Computed values

Cd2MgZnS2Se2 [Fmm2] by r2SCAN (remark: doubtful: it includes the strain energy of another functional's geometry) => energy of mixing from CdZnSSe and CdMgSSe in the Pmm2 structure 0.937 meV/atom